Computed values

When an O atom (bonded to 3 In and 1 Zn; 3.55 Å from the defect) at interstitial H (charge -1; as a hydroxyl; nearest metals Zn at 2.4 Å, In at 2.6 Å, In at 2.6 Å, Zn at 2.8 Å and In at 3.2 Å) in InGaZnO$_4$ in the amorphous state is calculated with r²SCAN (remark: such values missed their lab check; a learned potential made the glass; it may ionize in a larger cell; metals trap two of the electrons, and in HSE06 such forms are almost never as stable as charge +1; includes a lasting rearrangement of the glass; the sign means little, as η is near 1), the ¹⁷O quadrupole coupling C_Q (eQV_zz/h) is 2.22 MHz and the asymmetry parameter η of the electric field gradient tensor is 0.91.